Simulation summary

(101) surface of α-cristobalite SiO₂ with 4.9 Q³ silanols/nm², band of the Si-O stretch of OH bonded to Si (mixed with the motion of the slab's own bonds; the higher in wavenumber of 2 such; 2 modes per cell) at the reacting site before the step O-HfCl3* + N2H4 → O-HfCl2(NHNH2)* + HCl (earlier: HfCl4 binds at O-H and loses Cl as HCl), 1.6 nm² surface cell / r2SCAN+rVV10 (remark: such values missed their lab check in r2SCAN+rVV10) / min. harmonic freq. in the band 967 cm⁻¹ / ν̃_harm of the band's highest-wavenumber component 988 cm⁻¹ / harmonic wavenumber ν̃ probed by a surface-normal electric field 973 cm⁻¹ / band position (harmonic, electric vector parallel to the surface) 984 cm⁻¹